Calculated properties

## gaseous Cu(hfac)(vtms), name: (hexafluoroacetylacetonato)(vinyltrimethylsilane)copper
G0W0@ωB97X-D3(BJ)//ωB97X-D3(BJ) results
remark: not checked against measurements
ionization energy of occupied level 37, counted from the highest, degenerate levels grouped: 24.4 eV
ionization energy of occupied level 38, counted from the highest, degenerate levels grouped: 24.9 eV
ionization energy of occupied level 39, counted from the highest, degenerate levels grouped: 25.3 eV
ionization energy of occupied level 40, counted from the highest, degenerate levels grouped: 32.4 eV
ionization energy of occupied level 41, counted from the highest, degenerate levels grouped: 38.1 eV
ionization energy of occupied level 42, counted from the highest, degenerate levels grouped: 40.8 eV